Computed values

According to HSE, a sheet of SnPtS2Te2 has a computed bandgap of 0.59 eV.